{"formula": "zinc-blende gallium phosphide", "case": "silicon-for-phosphorus substitution (Si_P), q = 0, S = 1/2, approximate Cs symmetry", "xc": "r²SCAN on HSE06 geometries", "remark": "probably depends on the cell's size; sensitive to the k-mesh", "summed spin population Σρ(Ga) [electrons]": 0.18, "summed spin population Σρ(P) [electrons]": 0.66, "summed spin population Σρ(Si) [electrons]": 0.17}
{"formula": "beta-Ga2O3", "sg": "C2/m", "case": "Ir on Ga's site, charge +2, spin 1, on the Ga site with 6 O at a mean 2.00 Å, about Cs symmetry", "xc": "PBEsol on HSE06 geometries", "summed spin population Σρ(Ga) [electrons]": 0.04, "summed spin population Σρ(Ir) [electrons]": 1.01, "summed spin population Σρ(O) [electrons]": 0.95}